Simulation summary

compound  system  method  remark  common logarithm of an upper bound on the high-pressure-limit rate constant in s⁻¹ at 200 °C  common logarithm of an upper bound on the high-pressure-limit rate constant in s⁻¹ at 300 °C  common logarithm of an upper bound on the high-pressure-limit rate constant in s⁻¹ at 400 °C
gas-phase reaction CCl4 → CCl3 + Cl  -  a collision-limit estimate on ωB97M-V//PBE0-D3(BJ)  not checked against measurements  -13.6  -8.1  -4.2
gas-phase reaction CrCl3 → CrCl2 + Cl  -  a collision-limit estimate on PBE0-D3(BJ)  not checked against measurements  -15.1  -9.5  -5.6
gas-phase reaction SiH3(NMe2) → SiH3 + NMe2  -  a collision-limit estimate on CCSD(T)//PBE0-D3(BJ)  not checked against measurements  -22.6  -15.5  -10.4
gas-phase reaction CoCp(CO)(NMe3) → CoCp(NMe3) + CO  -  a collision-limit estimate on PBE0-D3(BJ)  not checked against measurements; a ground state's spin is unsure  3.4  5.9  7.6
gas-phase reaction Hf(OMe)3(OiPr) → Hf(OMe)3 + OiPr  -  a collision-limit estimate on ωB97M-V//PBE0-D3(BJ)  not checked against measurements  -33.6  -24.0  -17.2
gas-phase reaction HfH(NMe2)3 → HfH(NMe2)2 + NMe2  -  a collision-limit estimate on PBE0-D3(BJ)  not checked against measurements  -23.2  -15.7  -10.4
gas-phase reaction CBr → C + Br  -  a collision-limit estimate on ωB97M-V//PBE0-D3(BJ)  not checked against measurements  -20.4  -14.2  -9.8
gas-phase reaction V(NtBu)H3 → V(NtBu)H2 + H  -  a collision-limit estimate on PBE0-D3(BJ)  not checked against measurements  -6.2  -2.1  0.8
gas-phase reaction Ni(EtCp)2 → Ni(EtCp) + EtCp  -  a collision-limit estimate on r²SCAN-D4//PBE0-D3(BJ)  not checked against measurements  -20.3  -13.1  -8.1
the gas-phase reaction TaCl5(NMe3) → TaCl5 + NMe3  -  a collision-limit estimate on CCSD(T)//PBE0-D3(BJ)  not checked against measurements  6.4  8.5  9.9
the gas-phase reaction AsEtCl2 → AsCl2 + Et  -  a collision-limit estimate on CCSD(T)//PBE0-D3(BJ)  not checked against measurements  -8.5  -3.6  -0.2
gas-phase reaction Ga(SiH3)Cl2 → Ga(SiH3)Cl + Cl  -  a collision-limit estimate on ωB97M-V//PBE0-D3(BJ)  not checked against measurements  -29.2  -21.2  -15.6
gas-phase reaction AlCl2Br → AlClBr + Cl  -  a collision-limit estimate on ωB97M-V//PBE0-D3(BJ)  not checked against measurements  -36.3  -27.0  -20.5
gas-phase reaction InMe2(CF3) → InMe2 + CF3  -  a collision-limit estimate on ωB97M-V//PBE0-D3(BJ)  not checked against measurements  -13.1  -7.7  -3.9
the gas-phase reaction ZnMe(nPr) → ZnMe + nPr  -  a collision-limit estimate on r²SCAN-D4//PBE0-D3(BJ)  not checked against measurements  -10.5  -5.4  -1.8
gas-phase reaction SeMe(iPr) → SeMe + iPr  -  a collision-limit estimate on PBE0-D3(BJ)  not checked against measurements  -7.5  -2.9  0.3
gas-phase reaction GaH2(iBu) → GaH2 + iBu  -  a collision-limit estimate on ωB97M(2)//PBE0-D3(BJ)  not checked against measurements  -14.9  -9.0  -4.9
the gas-phase reaction AlF3(PMe3) → AlF3 + PMe3  -  a collision-limit estimate on PBE0-D3(BJ)  not checked against measurements  0.5  3.5  5.6
gas-phase reaction [Y(SH)3]2 → 2 Y(SH)3  -  a collision-limit estimate on r²SCAN-D4//PBE0-D3(BJ)  not checked against measurements  -8.5  -3.5  0.0
gas-phase reaction BCl2(NHiPr) → BCl2 + NHiPr  -  a collision-limit estimate on ωB97M-V//PBE0-D3(BJ)  not checked against measurements  -41.4  -30.6  -23.1
gas-phase reaction Si(OMe)3(acac) → Si(OMe)3 + acac  acac: acetylacetonato  a collision-limit estimate on CCSD(T)//PBE0-D3(BJ)  not checked against measurements  -25.5  -17.3  -11.6
the gas-phase reaction Mg(acnac)2 → Mg(acnac) + acnac  acnac: 4-methylamino-3-penten-2-onato  a collision-limit estimate on PBE0-D3(BJ)  not checked against measurements  -31.5  -22.4  -16.0
gas-phase reaction BCl2Br → BClBr + Cl  -  a collision-limit estimate on PBE0-D3(BJ)  not checked against measurements  -36.3  -27.0  -20.4
gas-phase reaction WCl3(OiPr)3 → WCl2(OiPr)3 + Cl  -  a collision-limit estimate on ωB97M(2)//PBE0-D3(BJ)  not checked against measurements; the functionals disagree widely  -16.0  -10.1  -6.0
the gas-phase reaction PdMe2(PMe3)2 → PdMe(PMe3)2 + Me  -  a collision-limit estimate on CCSD(T)//PBE0-D3(BJ)  not checked against measurements  -6.8  -2.2  1.0
gas-phase reaction Sc(SiH3)3 → Sc(SiH3)2 + SiH3  -  a collision-limit estimate on ωB97M-V//PBE0-D3(BJ)  not checked against measurements  -5.9  -1.9  0.9
gas-phase reaction Co(MeCp)(cod) → Co(MeCp) + cod  cod: 1,5-cyclooctadiene  a collision-limit estimate on ωB97M(2)//PBE0-D3(BJ)  not checked against measurements; far from the other functionals  -28.6  -19.8  -13.7
gas-phase reaction ZnCl(OiPr) → Zn(OiPr) + Cl  -  a collision-limit estimate on ωB97M-V//PBE0-D3(BJ)  not checked against measurements  -31.8  -23.3  -17.3
the gas-phase reaction AlF3(NH2Me) → AlF3 + MeNH2  -  a collision-limit estimate on ωB97M-V//PBE0-D3(BJ)  not checked against measurements  -2.0  1.5  3.9
gas-phase reaction ReCl3 → ReCl2 + Cl  -  a collision-limit estimate on ωB97M(2)//PBE0-D3(BJ)  not checked against measurements; a ground state's spin is unsure  -19.4  -13.3  -9.1
gas-phase reaction Ru(C5Me5)2 → Ru(C5Me5) + C5Me5  -  a collision-limit estimate on r²SCAN-D4//PBE0-D3(BJ)  not checked against measurements  -37.9  -27.1  -19.6
the gas-phase reaction CuCp(py) → CuCp + pyridine  py: pyridine  a collision-limit estimate on CCSD(T)//PBE0-D3(BJ)  not checked against measurements  -2.8  0.7  3.1